DFT results

According to r2SCAN, tantalum oxide nitride (TaON) (Pca21) has a theoretical density of 11.23 g/cm^3, an energy above the lowest-energy combination of other phases of 60 meV per atom and a cohesive energy of 7.31 eV/atom. According to r2SCAN, hexagonal Mg2Ni (P6222) has a theoretical density of 3.55 g/cm^3, an energy above the lowest-energy combination of other phases of -32 meV per atom, a cohesive energy of 2.81 eV/atom and a DOS(EF) of 0.47 per eV per atom. When Mg2Ni (P6222) is measured, the density is 3.46 g/cm³ (Mg2Ni type).